Calculated properties

Calculations on Mn₂RuPd₆ (Fmmm, #69) with GGA-PBEsol (remark: doubtful) yield a crystal density of 11.10 g/cm³, a mean distance to the closest neighbouring atom of 2.623 Å, a lattice constant a of 3.856 Å, a unit-cell parameter b of 11.32 Å, a lattice constant c of 11.64 Å and an average Ru-site bond length (12 nearest neighbors) of 2.664 Å.
Calculations on CoCuAl (I4mm, #107) with GGA-PBEsol yield a crystal density of 7.174 g/cm³, a mean distance to the closest neighbouring atom of 2.430 Å, a lattice constant a of 2.836 Å, a lattice constant c of 8.605 Å and an average Cu-site bond length (14 nearest neighbors) of 2.639 Å.